Relaxed structures from a DFT study of these cases:
- an S vacancy with added F near the interface of amorphous HfO2 on monolayer MoS2
- an S vacancy near the interface of amorphous HfO2 on monolayer MoS2

They can include metastable forms and reference structures, such as a clean host or a free molecule. Learned potentials proposed many of the starting structures, and made any amorphous part.

A periodic cell (FH8Hf46Mo16O96S31, charge -1), relaxed in r2SCAN+rVV10:
198
Lattice="12.6898 0 0 0 10.9897 0 0 0 19.6023" pbc="T T T"
S 2.985 9.613 1.449
S 1.359 1.427 1.467
S 4.554 1.438 1.542
S 7.697 1.414 1.533
S 10.915 1.439 1.527
S 9.338 4.162 1.523
S 12.527 4.154 1.526
S 1.427 6.874 1.524
S 7.723 6.945 1.521
S 10.928 6.897 1.49
S 9.327 9.698 1.52
S 12.52 9.662 1.479
S 3.034 4.145 1.594
S 6.12 4.165 1.554
S 4.552 6.926 1.572
S 6.151 9.736 1.576
Mo 2.939 0.463 2.926
Mo 1.414 8.727 3.039
Mo 10.936 8.742 3.027
Mo 9.331 0.527 3.074
Mo 12.501 0.498 3.054
Mo 6.109 0.57 3.133
Mo 1.412 3.223 3.096
Mo 7.744 3.266 3.075
Mo 10.927 3.263 3.091
Mo 3.002 5.983 3.128
Mo 6.161 6.02 3.097
Mo 9.325 6.011 3.055
Mo 12.517 5.99 3.071
Mo 4.554 8.773 3.087
Mo 7.734 8.78 3.085
Mo 4.607 3.214 3.151
S 1.462 1.365 4.59
S 7.747 1.446 4.643
S 10.913 1.419 4.644
F 4.974 1.677 4.595
S 9.331 4.191 4.633
S 12.521 4.172 4.638
S 1.407 6.921 4.644
S 7.757 6.947 4.629
S 10.911 6.919 4.59
S 12.527 9.639 4.577
S 2.99 9.729 4.607
S 9.357 9.652 4.581
S 3.005 4.119 4.692
S 6.188 4.194 4.653
S 4.584 6.942 4.659
S 6.122 9.708 4.672
H 8.994 10.113 6.67
H 11.299 7.441 6.892
H 8.979 3.401 7.143
O 2.468 2.047 7.245
O 11.87 10.663 7.274
O 12.026 2.583 7.367
H 6.263 5.428 7.411
O 12.134 7.515 7.372
O 9.114 10.781 7.357
Hf 10.693 1.195 7.521
O 1.556 4.759 7.618
O 6.677 6.297 7.55
O 3.615 6.612 7.629
O 5.3 3.874 7.793
O 4.279 9.784 7.825
O 8.91 2.816 7.918
O 1.877 9.771 7.972
Hf 3.071 0.511 8.309
O 5.139 1.083 8.26
Hf 1.011 2.849 8.349
Hf 3.561 4.718 8.256
O 10.988 4.986 8.352
Hf 12.632 9.289 8.405
O 7.535 8.965 8.481
Hf 6.56 2.583 8.644
Hf 0.072 5.818 8.565
Hf 3.227 8.211 8.636
Hf 5.951 10.204 8.839
O 1.272 7.5 9.073
O 7.47 0.667 9.246
O 1.007 1.101 9.299
Hf 7.171 7.032 9.258
O 10.429 0.72 9.43
O 9.083 6.425 9.425
O 10.678 8.844 9.415
Hf 9.072 10.056 9.399
O 2.953 3.195 9.586
O 7.443 4.402 9.559
Hf 9.576 4.393 9.607
O 5.266 8.073 9.577
O 0.568 4.256 9.916
O 3.665 5.555 10.147
O 3.139 0.175 10.317
O 12.158 6.542 10.445
O 0.414 9.696 10.364
O 5.922 2.531 10.514
O 11.095 3.188 10.581
O 3.031 8.289 10.771
O 5.762 10.564 10.776
Hf 10.183 7.349 10.94
O 8.412 8.533 10.852
O 8.531 2.646 11.007
O 6.472 6.219 11.098
Hf 1.139 0.514 11.191
Hf 0.849 7.925 11.179
Hf 10.284 1.56 11.312
Hf 4.589 6.957 11.302
O 8.849 10.925 11.312
Hf 7.076 1.058 11.421
Hf 2.899 4.002 11.433
O 10.225 5.334 11.383
Hf 6.813 4.155 11.55
Hf 12.168 4.674 11.636
Hf 4.008 10.177 11.849
O 1.479 5.448 11.965
O 1.76 2.299 12.09
O 11.613 8.258 12.132
O 12.019 0.754 12.197
O 4.848 4.259 12.268
O 5.214 8.597 12.485
O 2.048 10.241 12.493
Hf 8.234 9.294 12.762
O 6.829 2.431 13.034
O 8.17 4.676 13.027
O 9.256 7.39 12.991
O 1.485 7.887 13.04
O 4.514 0.607 13.054
O 3.731 6.553 13.146
O 7.112 10.878 13.182
O 9.784 1.691 13.296
O 12.285 3.58 13.366
O 9.931 9.829 13.521
O 2.755 4.028 13.677
O 12.172 6.153 13.652
Hf 1.765 6.075 13.994
Hf 11.158 0.356 14.138
Hf 1.301 2.595 14.138
Hf 11.037 7.94 14.065
O 6.001 5.956 14.187
Hf 8.514 3.015 14.278
Hf 5.01 7.755 14.337
Hf 4.617 4.472 14.439
Hf 8.036 6.284 14.39
O 7.17 8.316 14.395
Hf 1.585 9.454 14.387
Hf 5.876 0.882 14.453
O 12.234 9.587 14.553
O 1.688 0.54 14.665
O 3.537 9.098 14.844
O 4.764 2.504 15.121
O 9.977 6.168 15.133
Hf 11.546 4.78 15.171
O 12.422 1.76 15.34
O 0.916 4.565 15.322
O 1.344 7.535 15.383
O 7.507 1.786 15.534
O 10.166 3.27 15.456
O 7.79 4.526 15.503
O 3.415 5.827 15.475
O 5.69 10.295 15.67
O 10.162 0.533 15.808
O 9.901 8.71 15.876
O 2.241 2.596 16.102
O 11.968 6.557 16.406
O 5.23 7.796 16.363
O 7.835 6.924 16.47
O 5.27 4.503 16.586
Hf 7.069 8.885 16.601
O 1.622 9.677 16.646
Hf 1.259 0.72 16.714
Hf 3.883 9.515 16.854
Hf 11.203 2.09 17.035
Hf 4.212 2.467 17.088
Hf 10.15 7.114 17.11
O 11.809 4.092 17.154
O 8.059 10.528 17.154
O 3.323 0.533 17.289
Hf 1.203 3.988 17.292
Hf 7.187 5.065 17.327
Hf 0.804 7.735 17.251
O 12.054 0.121 17.398
Hf 3.787 5.992 17.448
Hf 10.238 10.187 17.36
Hf 7.725 1.549 17.507
O 1.603 5.928 17.84
O 3.046 7.914 17.791
O 5.779 1.578 17.892
O 11.579 8.47 17.928
O 0.516 2.215 17.997
O 3.226 4.004 18.04
O 7.824 3.432 18.129
O 5.637 9.41 18.148
O 9.73 1.266 18.187
O 9.147 5.661 18.222
O 8.918 8.508 18.246
O 5.657 6.073 18.502
H 5.837 10.238 18.609
H 9.517 4.899 18.683
H 5.809 6.807 19.11
H 8.787 8.343 19.186

A periodic cell (FH8Hf46Mo16O96S31, charge +1), relaxed in r2SCAN+rVV10:
198
Lattice="12.6898 0 0 0 10.9897 0 0 0 19.6023" pbc="T T T"
S 1.374 1.369 1.527
S 4.522 1.402 1.513
S 7.692 1.372 1.501
S 10.896 1.387 1.542
S 9.303 4.118 1.52
S 12.494 4.123 1.529
S 6.086 4.154 1.514
S 1.387 6.886 1.539
S 7.692 6.89 1.515
S 10.896 6.866 1.497
S 12.497 9.635 1.508
S 2.95 9.664 1.526
S 6.131 9.663 1.54
S 9.307 9.652 1.53
S 2.969 4.154 1.557
S 4.515 6.917 1.571
Mo 10.907 8.703 3.05
Mo 2.951 0.487 3.078
Mo 6.111 0.492 3.066
Mo 9.284 0.483 3.082
Mo 12.48 0.459 3.096
Mo 1.389 3.204 3.102
Mo 4.539 3.222 3.075
Mo 7.685 3.216 3.055
Mo 10.893 3.221 3.092
Mo 2.958 5.976 3.126
Mo 6.119 5.98 3.092
Mo 9.289 5.968 3.055
Mo 12.483 5.964 3.079
Mo 1.382 8.72 3.09
Mo 7.703 8.721 3.08
Mo 4.541 8.759 3.102
F 4.541 1.397 4.308
S 1.379 1.37 4.647
S 7.671 1.402 4.63
S 10.865 1.384 4.643
S 6.114 4.126 4.63
S 9.277 4.14 4.621
S 12.482 4.141 4.646
S 7.718 6.89 4.632
S 10.871 6.872 4.604
S 9.316 9.606 4.591
S 12.477 9.604 4.625
S 2.986 4.112 4.67
S 1.365 6.889 4.663
S 4.554 6.916 4.667
S 2.959 9.673 4.655
S 6.128 9.677 4.653
H 9.051 10.109 6.705
H 11.156 7.432 7.105
O 2.466 2.026 7.195
H 9.031 3.415 7.166
O 11.864 10.656 7.25
O 12.057 2.572 7.303
H 6.279 5.43 7.438
O 12.08 7.514 7.372
O 9.122 10.819 7.351
O 6.697 6.306 7.531
Hf 10.713 1.202 7.578
O 1.576 4.767 7.589
O 3.618 6.632 7.601
O 5.309 3.885 7.768
O 4.286 9.796 7.805
O 8.945 2.804 7.918
O 1.88 9.78 7.942
O 5.147 1.092 8.241
Hf 3.076 0.516 8.309
Hf 1.027 2.855 8.327
Hf 3.578 4.74 8.264
O 10.993 4.985 8.334
Hf 12.633 9.29 8.405
O 7.545 8.982 8.467
Hf 0.08 5.818 8.562
Hf 3.232 8.223 8.627
Hf 6.565 2.592 8.656
Hf 5.956 10.213 8.843
O 1.272 7.516 9.04
O 7.477 0.68 9.246
O 1.012 1.112 9.283
Hf 7.183 7.046 9.253
O 9.093 6.434 9.418
O 10.679 8.848 9.4
Hf 9.075 10.064 9.414
O 10.467 0.705 9.462
O 7.454 4.403 9.547
O 2.956 3.198 9.557
Hf 9.586 4.402 9.611
O 5.274 8.088 9.564
O 0.568 4.258 9.888
O 3.68 5.559 10.141
O 3.141 0.177 10.31
O 12.172 6.547 10.437
O 0.418 9.704 10.351
O 5.921 2.544 10.516
O 11.103 3.19 10.575
O 3.033 8.29 10.757
O 8.419 8.543 10.845
O 5.766 10.578 10.774
Hf 10.193 7.354 10.939
O 8.536 2.658 11.013
O 6.48 6.229 11.084
Hf 1.138 0.523 11.184
Hf 0.858 7.935 11.171
Hf 10.29 1.574 11.334
Hf 4.596 6.971 11.298
O 8.854 10.937 11.317
Hf 7.079 1.07 11.427
Hf 2.917 3.995 11.429
O 10.238 5.34 11.378
Hf 6.825 4.168 11.55
Hf 12.182 4.674 11.631
Hf 4.013 10.192 11.853
O 1.495 5.436 11.952
O 1.767 2.306 12.079
O 11.622 8.268 12.125
O 12.029 0.762 12.209
O 4.86 4.27 12.266
O 5.217 8.606 12.48
O 2.048 10.25 12.484
Hf 8.246 9.305 12.762
O 4.518 0.631 13.046
O 6.837 2.444 13.037
O 8.177 4.689 13.031
O 9.264 7.401 12.986
O 1.491 7.891 13.03
O 3.742 6.56 13.142
O 7.117 10.886 13.181
O 9.793 1.699 13.311
O 12.293 3.581 13.363
O 9.942 9.839 13.526
O 12.182 6.155 13.639
O 2.769 4.028 13.67
Hf 1.776 6.078 13.982
Hf 11.169 0.36 14.147
Hf 1.312 2.599 14.134
Hf 11.05 7.946 14.057
O 6.011 5.965 14.195
Hf 8.524 3.03 14.281
Hf 5.018 7.762 14.332
Hf 5.882 0.899 14.444
Hf 4.628 4.476 14.433
Hf 8.045 6.297 14.391
O 7.178 8.331 14.394
Hf 1.594 9.46 14.379
O 12.243 9.59 14.562
O 1.698 0.547 14.667
O 3.55 9.114 14.834
O 4.78 2.518 15.133
O 9.987 6.18 15.13
Hf 11.558 4.788 15.163
O 0.927 4.569 15.315
O 12.438 1.768 15.354
O 1.372 7.539 15.376
O 7.512 1.802 15.535
O 10.175 3.281 15.466
O 7.805 4.54 15.516
O 3.424 5.824 15.473
O 5.702 10.317 15.672
O 10.172 0.548 15.823
O 9.903 8.729 15.886
O 2.258 2.603 16.107
O 11.98 6.575 16.388
O 5.24 7.812 16.364
O 7.842 6.945 16.477
O 5.28 4.515 16.61
Hf 7.081 8.913 16.578
O 1.634 9.685 16.644
Hf 1.27 0.729 16.716
Hf 3.888 9.524 16.843
Hf 11.216 2.105 17.04
Hf 4.225 2.471 17.095
Hf 10.161 7.122 17.1
O 11.825 4.106 17.16
Hf 0.815 7.742 17.235
O 8.069 10.545 17.189
O 3.333 0.54 17.305
Hf 1.217 3.997 17.284
Hf 7.185 5.087 17.325
O 12.063 0.136 17.423
Hf 3.796 6 17.438
Hf 10.251 10.195 17.36
Hf 7.741 1.574 17.499
O 3.063 7.927 17.811
O 5.794 1.579 17.93
O 1.615 5.937 17.85
O 11.597 8.471 17.94
O 0.54 2.23 18.02
O 3.241 4.009 18.06
O 5.647 9.454 18.148
O 9.736 1.307 18.208
O 7.801 3.457 18.167
O 9.168 5.671 18.234
O 8.943 8.513 18.26
O 5.663 6.137 18.525
H 5.845 10.342 18.486
H 9.55 4.857 18.582
H 5.82 7.013 18.901
H 8.811 8.305 19.189

A periodic cell (FH8Hf46Mo16O96S31, charge +1), relaxed in HSE06+D3(BJ):
198
Lattice="12.6898 0 0 0 10.9897 0 0 0 19.6023" pbc="T T T"
S 7.616 1.347 1.539
S 4.445 1.377 1.541
S 6.009 4.13 1.539
S 10.813 6.849 1.532
S 7.618 6.872 1.544
S 2.864 9.645 1.545
S 12.407 9.616 1.536
S 1.292 1.343 1.551
S 10.813 1.366 1.576
S 2.891 4.128 1.568
S 9.222 4.101 1.551
S 12.409 4.102 1.552
S 1.301 6.865 1.553
S 4.441 6.894 1.58
S 6.055 9.643 1.563
S 9.221 9.629 1.573
Mo 12.4 0.439 3.104
Mo 2.869 0.463 3.082
Mo 6.033 0.467 3.077
Mo 9.206 0.462 3.099
Mo 1.309 3.183 3.099
Mo 4.458 3.202 3.076
Mo 7.605 3.194 3.066
Mo 10.813 3.203 3.1
Mo 9.209 5.949 3.068
Mo 12.403 5.943 3.081
Mo 2.877 5.955 3.111
Mo 6.039 5.959 3.091
Mo 1.297 8.698 3.086
Mo 4.459 8.736 3.097
Mo 7.62 8.697 3.091
Mo 10.825 8.684 3.066
F 4.46 1.375 4.301
S 1.3 1.352 4.63
S 7.594 1.381 4.621
S 10.794 1.367 4.632
S 2.9 4.1 4.638
S 6.031 4.11 4.611
S 9.198 4.12 4.611
S 12.408 4.122 4.626
S 1.289 6.867 4.634
S 4.467 6.893 4.636
S 7.633 6.866 4.62
S 10.797 6.851 4.598
S 2.874 9.642 4.629
S 6.04 9.646 4.636
S 9.231 9.584 4.59
S 12.401 9.583 4.611
H 9.079 10.126 6.699
H 11.203 7.438 7.061
O 2.475 2.028 7.193
H 9.058 3.422 7.154
O 11.882 10.668 7.246
O 12.075 2.577 7.304
O 12.113 7.529 7.351
O 9.148 10.824 7.352
H 6.305 5.446 7.468
O 6.735 6.313 7.549
Hf 10.734 1.211 7.578
O 1.6 4.781 7.6
O 3.629 6.643 7.631
O 5.326 3.907 7.793
O 4.3 9.817 7.812
O 8.978 2.818 7.905
O 1.895 9.796 7.937
O 5.164 1.108 8.246
Hf 3.085 0.53 8.309
Hf 1.047 2.871 8.321
Hf 3.597 4.756 8.293
O 11.004 5.024 8.326
Hf 12.648 9.303 8.398
O 7.559 9.008 8.479
Hf 0.097 5.835 8.563
Hf 3.241 8.249 8.625
Hf 6.579 2.607 8.669
Hf 5.97 10.239 8.847
O 1.278 7.543 9.041
O 7.493 0.693 9.251
O 1.049 1.135 9.288
Hf 7.204 7.079 9.26
O 9.101 6.443 9.434
O 10.699 8.854 9.395
Hf 9.099 10.075 9.414
O 10.482 0.715 9.461
O 2.957 3.224 9.571
O 7.493 4.38 9.561
Hf 9.617 4.42 9.606
O 5.294 8.105 9.563
O 0.547 4.269 9.865
O 3.717 5.548 10.175
O 3.162 0.182 10.312
O 0.435 9.728 10.344
O 12.209 6.56 10.445
O 5.948 2.552 10.529
O 11.106 3.203 10.583
O 3.053 8.296 10.741
O 8.454 8.554 10.85
O 5.787 10.586 10.777
Hf 10.223 7.362 10.935
O 8.553 2.651 11.041
O 6.49 6.228 11.067
Hf 1.169 0.536 11.183
Hf 0.877 7.966 11.169
Hf 10.308 1.582 11.337
Hf 4.618 6.995 11.288
O 8.877 10.943 11.317
Hf 7.104 1.076 11.434
O 10.272 5.356 11.37
Hf 2.973 3.988 11.461
Hf 6.86 4.17 11.561
Hf 12.212 4.68 11.627
Hf 4.041 10.214 11.859
O 1.526 5.399 11.96
O 1.809 2.305 12.092
O 11.649 8.276 12.119
O 12.055 0.779 12.201
O 4.908 4.247 12.298
O 5.217 8.613 12.486
O 2.073 10.249 12.476
Hf 8.285 9.316 12.764
O 4.56 0.649 13.04
O 8.204 4.697 13.045
O 9.295 7.415 12.99
O 1.531 7.886 13.018
O 6.876 2.443 13.051
O 3.781 6.545 13.133
O 7.143 10.886 13.178
O 9.828 1.707 13.313
O 12.33 3.593 13.362
O 9.976 9.847 13.528
O 12.217 6.165 13.648
O 2.809 4.028 13.683
Hf 1.806 6.077 13.975
Hf 11.08 7.961 14.049
Hf 11.207 0.37 14.138
Hf 1.343 2.606 14.136
O 6.047 5.974 14.204
Hf 8.563 3.04 14.287
Hf 5.038 7.756 14.327
Hf 5.92 0.916 14.439
Hf 4.664 4.486 14.442
Hf 8.082 6.309 14.404
O 7.203 8.337 14.389
Hf 1.624 9.459 14.372
O 12.28 9.602 14.534
O 1.723 0.544 14.665
O 3.58 9.115 14.83
O 4.819 2.525 15.146
O 10.03 6.203 15.135
Hf 11.598 4.799 15.167
O 12.473 1.771 15.348
O 0.964 4.566 15.313
O 1.381 7.544 15.362
O 7.55 1.811 15.539
O 10.216 3.295 15.458
O 7.849 4.559 15.525
O 3.46 5.843 15.469
O 5.73 10.332 15.666
O 10.217 0.552 15.817
O 9.989 8.73 15.885
O 2.289 2.597 16.105
O 12.023 6.539 16.429
O 5.261 7.831 16.359
O 7.872 6.974 16.489
O 5.312 4.532 16.611
Hf 7.082 8.935 16.564
O 1.672 9.683 16.635
Hf 1.306 0.728 16.709
Hf 3.909 9.52 16.838
Hf 11.255 2.1 17.031
Hf 4.258 2.461 17.1
Hf 10.217 7.132 17.111
O 11.867 4.087 17.154
Hf 0.86 7.731 17.233
O 8.106 10.536 17.183
O 3.361 0.54 17.306
Hf 1.251 3.99 17.28
Hf 7.223 5.099 17.33
Hf 10.298 10.198 17.348
O 12.1 0.143 17.422
Hf 3.825 5.992 17.438
Hf 7.776 1.574 17.5
O 3.088 7.923 17.805
O 5.829 1.576 17.933
O 1.665 5.925 17.852
O 11.672 8.467 17.936
O 0.583 2.224 18.015
O 3.277 4 18.053
O 5.666 9.481 18.14
O 9.767 1.308 18.194
O 7.822 3.459 18.157
O 9.202 5.676 18.231
O 9.056 8.536 18.286
O 5.686 6.132 18.534
H 5.85 10.377 18.453
H 9.579 4.865 18.579
H 5.847 6.991 18.932
H 8.973 8.38 19.226

A periodic cell (FH8Hf46Mo16O96S31, net moment 1 μB), relaxed in HSE06+D3(BJ):
198
Lattice="12.6898 0 0 0 10.9897 0 0 0 19.6023" pbc="T T T"
S 7.708 1.332 1.466
S 9.259 4.055 1.541
S 12.443 4.062 1.545
S 7.648 6.787 1.534
S 10.848 6.8 1.526
S 6.079 9.496 1.509
S 12.448 9.567 1.536
S 1.335 1.297 1.56
S 4.492 1.312 1.568
S 10.868 1.325 1.554
S 2.92 4.067 1.579
S 6.022 4.061 1.554
S 1.334 6.823 1.557
S 4.463 6.829 1.59
S 2.901 9.605 1.568
S 9.26 9.565 1.556
Mo 6.152 0.357 2.955
Mo 2.899 0.43 3.113
Mo 9.252 0.419 3.058
Mo 12.43 0.394 3.098
Mo 1.327 3.141 3.101
Mo 4.468 3.139 3.108
Mo 7.644 3.145 3.055
Mo 10.848 3.156 3.087
Mo 2.9 5.9 3.115
Mo 6.068 5.89 3.094
Mo 9.245 5.892 3.062
Mo 12.433 5.899 3.078
Mo 7.653 8.619 3.064
Mo 10.859 8.634 3.057
Mo 1.33 8.654 3.093
Mo 4.485 8.667 3.105
F 4.235 1.466 4.407
S 1.303 1.311 4.636
S 7.616 1.311 4.576
S 10.813 1.32 4.617
S 6.072 4.039 4.616
S 2.909 4.064 4.649
S 9.232 4.065 4.601
S 12.428 4.08 4.621
S 1.315 6.821 4.636
S 4.497 6.826 4.639
S 7.666 6.807 4.612
S 10.825 6.806 4.591
S 9.252 9.542 4.561
S 12.427 9.541 4.607
S 2.914 9.589 4.641
S 6.084 9.605 4.601
H 9.032 10.132 6.663
H 11.253 7.459 6.96
H 9.008 3.424 7.13
O 2.464 2.058 7.216
O 12.046 2.592 7.327
O 12.127 7.545 7.349
O 11.885 10.687 7.252
O 9.142 10.804 7.34
Hf 10.711 1.214 7.535
H 6.281 5.46 7.452
O 1.58 4.792 7.609
O 6.709 6.324 7.555
O 3.614 6.65 7.644
O 5.311 3.919 7.802
O 4.288 9.83 7.818
O 8.938 2.838 7.897
O 1.886 9.811 7.949
O 5.153 1.122 8.248
Hf 3.076 0.548 8.306
Hf 1.023 2.884 8.328
Hf 3.578 4.761 8.289
O 10.995 5.037 8.328
Hf 12.641 9.318 8.396
O 7.545 9.013 8.481
Hf 0.084 5.852 8.559
Hf 3.231 8.261 8.626
Hf 6.571 2.622 8.655
Hf 5.96 10.252 8.837
O 1.269 7.554 9.05
O 7.482 0.702 9.24
O 1.038 1.147 9.294
Hf 7.189 7.084 9.258
O 10.451 0.738 9.431
O 9.089 6.455 9.43
O 10.692 8.868 9.398
Hf 9.089 10.084 9.396
O 2.945 3.239 9.584
O 7.478 4.403 9.561
Hf 9.603 4.431 9.597
O 5.281 8.114 9.566
O 0.538 4.285 9.874
O 3.703 5.563 10.177
O 3.154 0.2 10.312
O 0.427 9.741 10.347
O 12.195 6.573 10.444
O 5.942 2.563 10.521
O 11.095 3.218 10.578
O 3.043 8.313 10.744
O 8.443 8.565 10.847
O 5.778 10.597 10.77
Hf 10.21 7.375 10.928
O 8.544 2.663 11.024
O 6.478 6.242 11.073
Hf 1.163 0.549 11.182
Hf 0.865 7.978 11.168
Hf 10.297 1.59 11.314
Hf 4.606 7.008 11.287
O 8.867 10.953 11.304
Hf 7.096 1.087 11.421
O 10.257 5.369 11.365
Hf 2.959 4.009 11.461
Hf 6.846 4.181 11.555
Hf 12.197 4.696 11.623
Hf 4.032 10.227 11.853
O 1.511 5.422 11.962
O 1.798 2.32 12.095
O 11.637 8.288 12.115
O 12.043 0.793 12.186
O 4.895 4.258 12.296
O 5.21 8.629 12.482
O 2.067 10.264 12.476
Hf 8.273 9.329 12.757
O 4.552 0.661 13.036
O 6.869 2.454 13.04
O 8.193 4.709 13.036
O 9.285 7.428 12.985
O 1.519 7.902 13.018
O 3.77 6.563 13.133
O 7.136 10.901 13.169
O 9.817 1.723 13.294
O 12.32 3.611 13.359
O 9.965 9.863 13.514
O 12.205 6.184 13.65
O 2.795 4.048 13.683
Hf 1.794 6.096 13.976
Hf 11.066 7.977 14.045
Hf 11.195 0.388 14.123
Hf 1.331 2.624 14.134
O 6.036 5.991 14.197
Hf 8.552 3.051 14.279
Hf 5.033 7.777 14.326
Hf 5.913 0.929 14.434
Hf 4.651 4.507 14.443
Hf 8.071 6.322 14.396
O 7.195 8.349 14.383
Hf 1.611 9.475 14.371
O 12.268 9.621 14.521
O 1.712 0.56 14.659
O 3.564 9.123 14.827
O 4.805 2.538 15.135
O 10.018 6.216 15.13
Hf 11.585 4.816 15.166
O 12.46 1.786 15.335
O 0.951 4.585 15.313
O 10.205 3.309 15.446
O 1.357 7.561 15.363
O 7.538 1.827 15.535
O 7.835 4.571 15.511
O 3.446 5.863 15.467
O 5.719 10.335 15.642
O 10.205 0.568 15.798
O 9.98 8.741 15.866
O 2.275 2.615 16.098
O 12.006 6.55 16.437
O 5.25 7.845 16.358
O 7.862 6.982 16.475
O 5.3 4.547 16.593
Hf 7.071 8.945 16.572
O 1.655 9.699 16.63
Hf 1.294 0.744 16.702
Hf 3.896 9.535 16.834
Hf 11.244 2.113 17.022
Hf 4.245 2.478 17.091
O 11.854 4.098 17.147
Hf 10.198 7.149 17.108
O 8.094 10.558 17.148
Hf 0.842 7.747 17.235
O 3.35 0.556 17.287
Hf 1.238 4.005 17.28
Hf 7.216 5.11 17.323
Hf 10.281 10.217 17.332
O 12.088 0.155 17.4
Hf 3.813 6.011 17.439
Hf 7.763 1.587 17.502
O 1.65 5.942 17.843
O 3.071 7.939 17.794
O 5.813 1.589 17.913
O 11.643 8.489 17.924
O 0.567 2.235 18
O 3.262 4.019 18.036
O 7.822 3.47 18.135
O 5.648 9.524 18.117
O 9.759 1.31 18.174
O 9.186 5.689 18.215
O 9.011 8.556 18.25
H 5.82 10.42 18.438
O 5.677 6.115 18.515
H 9.557 4.902 18.622
H 5.84 6.883 19.066
H 8.924 8.466 19.2
